Simulation summary

r2SCAN gives SrAu₂GeS₂Se₂ [P1] a formation energy from the elements of -0.8 eV atom⁻¹.
WC predicts that AuRhGeS₄ [Imma] has a formation energy from the elements of -0.4 eV atom⁻¹.
optB88-vdW gives palladium aluminum antimonide (Pd₆AlSb) [Amm2] (remark: doubtful: it includes the strain energy of another functional's geometry) a formation energy from the elements of -0.4 eV atom⁻¹.
PBEsol predicts that intermetallic YZnIn [P6̄2m] has a formation energy from the elements of -0.4 eV atom⁻¹.
N12 gives gold aluminum indium oxide (Au₂AlInO₄) [R3̄m] a formation energy from the elements of -1.3 eV atom⁻¹.
optPBE-vdW predicts that Cu2In [Pnma] (remark: doubtful: it includes the strain energy of another functional's geometry) has a formation energy from the elements of 0.1 eV atom⁻¹. In the lab, Cu2In (η, P63/mmc) shows a formation enthalpy of -24 kJ/mol, or -0.0829 eV/atom.
PBEsol+D3(BJ) gives P2Se3 [P-3m1] a formation energy from the elements of 0.0 eV atom⁻¹.
r2SCAN+D3(BJ)-ATM predicts that scandium yttrium aluminum nitride (Sc₃Y₂Al₂N₇) [R3m] has a formation energy from the elements of -1.8 eV atom⁻¹.
PET-OMat-S (machine-learned potential) gives intermetallic NbRu₂Zn [Fm3̄m] a formation energy from the elements of -0.2 eV atom⁻¹.
r2SCAN gives intermetallic Pt₃AgZn₂ [P4/mmm] a formation energy from the elements of -0.4 eV atom⁻¹.
PBEsol predicts that strontium lithium zinc arsenide (SrLiZnAs₂) [I4̄m2] has a formation energy from the elements of -0.7 eV atom⁻¹.
HSE06 gives barium gallium oxide (Ba₃Ga₂O₆) [R3̄c] a formation energy from the elements of -2.4 eV atom⁻¹.
SevenNet-0 (machine-learned potential) gives Mg3LiAg2 [P4/mmm] a formation energy from the elements of -0.2 eV atom⁻¹.
SCAN+rVV10 gives Al₅N₂PAs₂ [R3m] (R3m ordering, 30% unlike pairs) (remark: doubtful: it includes the strain energy of another functional's geometry) a formation energy from the elements of -0.7 eV atom⁻¹.
SevenNet-l3i5 (machine-learned potential) gives strontium yttrium fluoride (SrY₂F₈) [P4/mmm] a formation energy from the elements of -4.1 eV atom⁻¹.
PET-MAD-S 1.6 (machine-learned potential) gives Ga₅N₂Sb₃ [Cm] a formation energy from the elements of 0.0 eV atom⁻¹.
PET-OMAD-S+D3(BJ) (machine-learned potential) gives In₃GaTeSe₃ [Pm] (Pm ordering, 28% unlike pairs) a formation energy from the elements of -0.4 eV atom⁻¹.
r2SCAN predicts that intermetallic Ta₂NbW₂Mo₄ [C2/m] has a formation energy from the elements of -0.1 eV atom⁻¹.
MACE-MPA-0 (machine-learned potential) gives manganese germanide (Mn₂Ge) [P6̄2m] (remark: doubtful: it relaxed to a cell whose proportions differ from the given one's by over 8%) a formation energy from the elements of -0.1 eV atom⁻¹.
HSE06 gives PbSnGePAs [P1] a formation energy from the elements of 0.1 eV atom⁻¹.
PBEsol gives CaCuAs [P63/mmc] a formation energy from the elements of -0.8 eV atom⁻¹.
PBEsol predicts that calcium vanadium oxide (Ca₃V₂O₆) [R3̄c] (remark: doubtful) has a formation energy from the elements of -2.8 eV atom⁻¹.
rVV10 gives ZrTiVTe6 [Cm] (remark: not the ground state) a formation energy from the elements of -0.5 eV atom⁻¹.
PBEsol predicts that chromium platinum nickel phosphide (CrPt₄NiP) [P4/mmm] has a formation energy from the elements of -0.3 eV atom⁻¹.
HSE06 gives Ga₂Al₂B₃P₇ [R3m] (remark: doubtful: it includes the strain energy of another functional's geometry) a formation energy from the elements of -0.3 eV atom⁻¹.
HSE06+D3(BJ) predicts that tantalum ditelluride (TaTe₂) [Pa3̄] has a formation energy from the elements of 0.0 eV atom⁻¹.
BLYP predicts that ScAuSn [P-62m] has a formation energy from the elements of -0.5 eV atom⁻¹.
PBEsol predicts that Hg3SeTe2 [Cc] has a formation energy from the elements of -0.2 eV atom⁻¹.
HSE06 predicts that NiMnO2F2 [Cmmm] (remark: not the ground state; doubtful: it includes the strain energy of another functional's geometry) has a formation energy from the elements of -1.8 eV atom⁻¹.
rVV10 predicts that intermetallic CuSnBi [I4mm] has a formation energy from the elements of 0.2 eV atom⁻¹.
LDA predicts that BaRhCoSnSi [Imm2] has a formation energy from the elements of -0.5 eV atom⁻¹.
r2SCAN gives manganese pyrovanadate (Mn₂V₂O₇) [C2/c] a formation energy from the elements of -2.4 eV atom⁻¹.